Simulation summary

Crystal	System	Functional	Remark	Result
F diffusion along the coincidence interface of Cu(111) with N-terminated TiN(111)	matched at 4:3 surface cells, rotated by 30°, TiN strained by -2.4% and -2.4%	RPBE	the same calculation in r2SCAN missed its lab check; an idealized interface	E(substitutional F) − E(most stable F state there) 0.09 eV; energy of the F_Cu–v_Cu pair above the most favourable F configuration there 0.00 eV
F diffusion along the coincidence interface of Rh(111) with two sheets of graphene	matched at 13:16 surface cells, rotated by 13.9°, graphene strained by -1.6% and -1.6%	r2SCAN+rVV10	the same calculation in r2SCAN missed its lab check; an idealized interface	E(substitutional F) − E(most stable F state there) 0.76 eV; interstitial F energy relative to the most stable F site there 0.00 eV